Computed values

We ran r2SCAN with half a core hole on an O atom (of a hydroxyl; neighbours Ga at 1.90 Å (which has 5 O), In at 2.09 Å (6 O); H at 0.983 Å; 0.98 Å from the defect) at interstitial H (charge +1; as a hydroxyl; nearest metals Ga at 2.5 Å, Ga at 2.6 Å, Ga at 2.6 Å, Zn at 2.7 Å and In at 2.8 Å) in amorphous In-Ga-Zn oxide (In:Ga:Zn = 2:3:1) (remark: such values missed their lab check; a learned potential made the glass) and found that its E_onset(with defect) − E_onset(without defect) for the same atom's O K-edge absorption is 2.38 eV and its O K-edge XAS spectral centroid relative to that of the same atom in the absence of the defect is 1.79 eV. When an ordered monolayer of the sulfonic acid C10H5F17O3S (R-SO3H → RSO3* + ½ H2, R = 1H,1H,2H,2H-perfluorodecyl) on clean Pt(111) (3.75 molecules/nm², 1 per cell) is calculated with rev-vdW-DF2 (remark: this kind of calculation missed its lab check; such tilts were far too large; includes a rearrangement of the surface), the cant angle of the chains from the surface normal is 33 degrees. We ran rev-vdW-DF2 on PtCl2(CO)2* scission to PtCl(CO)2* + Cl* on Si-terminated PtSi (011) (axis convention b < a < c) precovered by 15.8 Si nm⁻² (cell cross-section 1.58 nm^2) (remark: this method missed its lab check on clean surfaces' barriers; the surface itself rearranges; an adsorbed state may be short-lived; the barrier may be too high, as the path starts above the reactants' lowest state; the saddle has no imaginary mode on a rigid slab; the search may have missed a lower arrangement of the layer; the saddle is mainly another motion than the bond's breaking) and found that its barrier height from the adsorbed reactant to the transition state is 0.39 eV. We ran optB88-vdW//rev-vdW-DF2 on the reaction SiH3Cl* → SiH3* + Cl* on Si-terminated Mo3Si(110) precovered with 3.0 CO per nm² (1.35 nm² cell) (remark: the same calculation in rev-vdW-DF2 missed its lab check on clean surfaces' barriers) and found that its barrier height from the adsorbed reactant to the transition state is 0.26 eV, its reverse barrier height, Eb,rev, from products at infinite separation on the surface is 0.20 eV, its transition-state energy referenced to the vapour-phase reactant is -1.14 eV and its ΔETS relative to the clean surface (gas-phase reference for both) is 0.06 eV. When the reactant complex of the gas-phase protolysis Rh(NH2)F5 + NH3 → Rh(NH2)2F4 + HF (doublet) is calculated with ωB97X-D3(BJ) (remark: spin-contaminated), the entropy difference ΔS vs. free reactants (298 K, 1 bar) is -136.6 J/(mol K), the length of the additional F-N bond between the two reactants is 2.11 Å, the Mayer bond order of the additional F–N bond between the two reactants is 0.32, the overall charge on the first reactant's atoms by Hirshfeld (stockholder) partitioning is -0.48 e and the excess of spin-up over spin-down electrons on the first reactant's atoms is 1.76. When O on N's site with added H near the interface of Si3N4 on the polar faces of GaN (1.4 Å deep in GaN, interface 1, Ga-face (0001) GaN/Si3N4) is calculated with DFT (r2SCAN) (remark: one site in one model; its depth differs with its charge; the same calculation in HSE06 missed its lab check), the ε(+2/0) − E_VBM, GaN is 2.07 eV. When Ge_S in stibnite S3Sb2 (space group #62) (4c Wyckoff site, 3 Sb neighbors at an average of 2.75 Å, chemical potentials referenced to the elemental phases (Δμi = 0)) is calculated with r2SCAN+rVV10 with HSE06 band edges (remark: not checked against measurements), the midgap formation energy is 1.65 eV and the most stable charge state with the Fermi level at midgap is 2 e. When polar orthorhombic (Pca21) HfO2 with Ca on 3.12% of the cation sites and Ta on 6.25% of the cation sites (stress-free, one quasi-random Hf29Ta2CaO64 cell) is calculated with r2SCAN+rVV10, the density is 10.346 g/cc and the effective frequency of the polar phonons is 309 cm^-1. When the antipolar Pbca polymorph of Hf0.5Zr0.5O2 containing 3.12% lanthanum in its cation sublattice and 1.56% hydrogen in its anion sublattice (fully relaxed, single Zr16Hf15LaO63H SQS) is calculated with HSE06 on r2SCAN+rVV10 geometries (remark: not checked against measurements), the highest occupied level relative to that of the polar Pca2_1 phase, aligned at the anions is -0.05 eV and the conduction band minimum relative to that of the polar Pca21 phase (aligned at the anions) is -0.18 eV. We ran ωB97X-D3(BJ) on the gas-phase reaction AlHF2 + AlH3 ⟶ 2 AlH2F and found that its Al–F bond distance (reacting bond, first reactant) is 1.65 Å, its BO_Mayer(Al–F) of the reacting bond in reactant 1 is 1.11, its q(Al) (Hirshfeld, reactant 1) is 0.72 e, its second reactant's reacting Al–H bond length is 1.59 Å, its Mayer bond order of the second reactant's reacting aluminum–hydrogen bond is 0.95 and its Hirshfeld charge of the aluminum atom in the second reactant is 0.49 e. We ran HSE06 on r2SCAN geometries on an O atom (bonded to 2 In and 2 Zn; 3.01 Å from the defect) at interstitial H (charge -1; as H on metal; nearest metals In at 1.8 Å, Zn at 2.6 Å, In at 3.1 Å, Zn at 3.1 Å and Zn at 3.1 Å) in amorphous ternary oxide containing indium and zinc in a mole ratio of 1 to 1 (remark: such values missed their lab check; a learned potential made the glass; usually not the lowest form at this charge) and found that its nuclear quadrupole coupling constant C_Q of ¹⁷O is -2.16 MHz. When 6-atom Pd cluster on clean Si(100), p(2×2) asymmetric-dimer reconstruction (most stable structure that is 3D or stands on the surface) is calculated with r2SCAN+rVV10, the d_min(Pd-Pd) in the cluster is 2.68 Å, the distance to the nearest surface Si atom is 2.26 Å, the net Bader charge of the cluster is -2.68 e, the total Hirshfeld spin moment of the cluster is 0.0 μ_B and the E_adh, frozen free-cluster reference (positive = bound) is 17.86 eV. We ran r2SCAN on HSE06 geometries on Cr_La in hexagonal La2O3 (charge -1, spin 2, about C1 symmetry, nucleus: La with 7 O at 2.34 to 2.80 Å, 4.03 Å from the atom with the most spin) and found that its integrated spin magnetization in the atom's Voronoi volume is 0.006 electrons. When a nearest-neighbor V_O–Si_Zr pair in monoclinic O2Zr (net charge -1, oxygen site of coordination number 3, defect symmetry C1) is calculated with PBEsol at r2SCAN's lattice, the mean Si–O distance (defect Si to 2 O neighbours) is 1.722 Å. We ran r2SCAN+rVV10 on the band of the O-H stretch of hydrogen-bonded OH bonded to Ga and In (one mode per cell) at the reacting site after the step O-AlCl2* + H2O → O-AlCl(OH)* + HCl (earlier: AlCl3 monomer binds at O-H and loses Cl as HCl) on a-InGaZnO4 (6.9 OH/nm²) (supercell cross-section 1.2 nm²) (remark: one small patch, and a learned potential made the glass; the product may have lower forms) and found that its average length of the stretching bonds is 0.989 Å and its H-bond length d(H···O) is 1.70 Å. We ran PBEsol on HSE06 geometries on Co_Hf in hafnon (HfO4Si) (charge -3, spin 1, about C2v symmetry, nucleus: O with 1 Si at 1.60 Å, 1 Hf at 2.10 Å and 1 Co at 2.15 Å, 2.15 Å from the atom with the most spin, mean of 2 alike) and found that its a_iso(¹⁷O) is -17.9 MHz, its axial component of the ¹⁷O hyperfine tensor, (A∥ − A_iso)/2 is -1.80 MHz, its ¹⁷O quadrupolar coupling constant CQ is -2.17 MHz and its integrated spin magnetization in the atom's Voronoi volume is 0.014 electrons. When the first transition state in the aqueous oxidation of the Si-Si bond of Si(SiH3)(SnH3)(OH)-SiH3 (a cluster model of SiGeSn) by H2O2 (3 further explicit waters, etchant at 1 mol/L, multistep oxidation; at this point: Si-O forms and H transfer) is calculated with ωB97M-V/SMD//B3LYP-D4, the Wiberg bond index (WBI) for the Si-Si bond to the departing group is 0.95, the q_IAO(central Si) is 0.63 e, the charge of the departing Si atom in the intrinsic atomic orbital basis is 0.36 e and the Wiberg bond index of the forming Si–O bond is 0.31. When GaAlAs2 (P-4m2) with O on 1.56% of the As sites (3.4×10²⁰ cm⁻³) (ordered alloy, periodic array of neutral dopants, at the undoped r2SCAN lattice, site symmetry mm2, no spin-orbit coupling) is calculated with DFT (r2SCAN) (remark: not checked against measurements; another form is close in energy, and other methods may prefer it), the shift on doping of the fourth-lowest level into which the conduction band edge splits (majority spin) is 0.202 eV and the spectral weight of the fourth-lowest level into which the conduction band edge splits (majority spin) is 9 %. When Os_Ti in tetragonal O3SrTi (charge -1, spin 1/2, about C4h symmetry, nucleus: Os with 6 O at 1.99 to 2.02 Å, part of the defect and with the most spin) is calculated with hybrid DFT (HSE06) (remark: transition-metal guests' couplings missed their lab check; much of the isotropic part may be the PAW potential's error; the PAW potential made test molecules' isotropic parts too large; some of the distortion may be the host's own; the orbital term is left out, and may be large; the isotropic part lacks core polarization; in a test radical the isotropic part was over 25% off the all-electron value), the A_iso(¹⁸⁹Os) is -368 MHz. When an O atom (bonded to 4 In at 2.12 to 2.39 Å) in amorphous ternary oxide containing indium and gallium in a mole ratio of 2 to 1 (no defects, quench #3) is calculated with HSE06 on r2SCAN geometries (remark: such values missed their lab check; a learned potential made the glass), the nuclear quadrupole coupling constant C_Q of ¹⁷O is -3.44 MHz. When solid Zr(C17H29)(C7H7) (C17H29 has SMILES CC(C)(C)c1cc(C(C)(C)C)[c-](C(C)(C)C)c1, C7H7 has SMILES C1=CC=C[CH-]C=C1) (molecular solid crystallizing in P21/c, primitive cell containing 4 formula units) is calculated with rev-vdW-DF2, the ⟨Zr–C⟩ is 2.426 Å, the intermolecular d_min(H···H) is 2.08 Å, the intermolecular d_min(C···C) is 3.32 Å and the minimum intermolecular C–H distance is 2.85 Å. We ran harmonic transition-state theory on r2SCAN+rVV10//rev-vdW-DF2 on C2H5* + O* -> CH3CH* + OH* on Rh (100) (remark: the same calculation in rev-vdW-DF2 missed its lab check on barriers) and found that its log10(kf/s⁻¹) at 200 °C, per site at unit coverages is 3.5, its log10(kf/s⁻¹) at 300 °C, per site at unit coverages is 5.0, its log10(kf/s⁻¹) at 400 °C, per site at unit coverages is 6.1 and its log10 of the reverse rate constant in s⁻¹ at 300 °C, per site at unit coverages is 1.8. We ran DFT (r2SCAN) on the substitutional Cu-P pair (both on Mo sites) in cubic Mo (space group #229) (cell with 108 lattice sites, actual separation 3.29 Å, nominal site separation 3.15 Å, 4 mutual host neighbours) and found that its nearest P–Mo separation is 2.69 Å and its P off-site displacement is 0.00 Å. When W on Ge's site in Ge4SeS3 (space group P-1) (an ordered alloy, on the 2i site with 3 S neighbours at a mean 2.44 Å, in the growth that favours it most, with chemical potentials relative to the elements of -1.54 eV for W and 0 eV for Ge) is calculated with r2SCAN+rVV10 with HSE06 band edges (remark: not checked against measurements), the defect formation energy at the valence band maximum (q = +4) is 3.48 eV, the defect formation energy at the valence band maximum (q = +3) is 3.27 eV, the defect formation energy at the valence band maximum (q = +1) is 2.69 eV, the defect formation energy at the valence band maximum (q = 0) is 3.35 eV, the defect formation energy at the valence band maximum (q = -1) is 4.28 eV and the defect formation energy at the valence band maximum (q = -2) is 5.46 eV.